Calculated properties

crystal; symmetry; case; functional; remark; result
Y2Sc3Ni3; C2/m; -; r²SCAN; the magnetic order is undecided; total magnetic moment per atom 0.10 μB/atom
K4FeTe3; C2/c; -; r²SCAN; the magnetic order is undecided; total magnetic moment per atom 0.10 μB/atom
MnFe2B2; P4/mbm; -; r²SCAN; -; total magnetic moment per atom 1.40 μB/atom
NiV2O4; Imma; -; r2SCAN+U; -; bulk modulus B_0 171 GPa
CsFeMoO5; P2_12_12_1; -; r²SCAN; -; total magnetic moment per atom 0.00 μB/atom
Au2SbO3; P-1; -; r2SCAN+rVV10; the magnetic order is undecided; total magnetic moment per atom 0.01 μB/atom
Al2SnO5; Pnna; -; r2SCAN+rVV10; -; theoretical energy gap 2.92 eV
Be5CN2; R-3m; (01-12) slab; r²SCAN; -; specific surface energy 1.08 J/m2
BaSrY2S5; Pnnm; -; r²SCAN; -; atomic volume 26.5 Å3/atom
Ba2Sm2Mn4O11; P2; -; r²SCAN; -; "density 6.78 g/cm^3; energy relative to competing phases 39 meV atom⁻¹; density of states at the Fermi energy 0.13 per eV per atom"
GeSiS; P222_1; -; r2SCAN+rVV10; -; formation energy per atom -0.34 eV/atom
RbBeSb; I4/mmm; -; r²SCAN; -; "density 2.66 g/cm^3; energy relative to competing phases 274 meV atom⁻¹; E_coh per atom 2.48 eV/atom"
Cs2Se; Fm-3m; -; AFQMC on cohesion (against r2SCAN); -; AFQMC correction to the cohesive energy 0.06 eV/atom
CoScVS4; P3; -; r2SCAN+rVV10; -; formation energy per atom -1.32 eV/atom
Mn6Co3Sn7; R-3m; -; r²SCAN; -; "density 7.72 g/cm^3; energy relative to competing phases 140 meV atom⁻¹; E_coh per atom 3.51 eV/atom; density of states at the Fermi energy 0.47 per eV per atom"
Cr5Si3; P6_3/mcm; (11-20) slab; GGA-PBEsol; -; specific surface energy 2.63 J/m2